Calculated properties

HSE06 hybrid DFT gives LiMg2F5 (space group Cc) a calculated least direct gap of 9.71 eV.

HSE06 hybrid DFT predicts that AuCl (space group Cmcm) has a calculated least direct gap of 4.15 eV.

HSE06 hybrid DFT predicts that SrCO3 (space group P213) has a calculated least direct gap of 6.48 eV.

HSE06 hybrid DFT gives TlSr2TaO6 (space group P21/c) a calculated least direct gap of 4.14 eV.

DFT (PBE) gives monoclinic K2SnBr6 a calculated least direct gap of 1.82 eV.

DFT (PBE) gives LiBaNbO4 (space group Cc) a calculated least direct gap of 4.83 eV.

HSE06 hybrid DFT gives AgAuBr4 (space group C2/c) a calculated least direct gap of 1.12 eV.

HSE06 hybrid DFT gives Tl3NbSe4 (space group I-43m) a calculated least direct gap of 2.61 eV.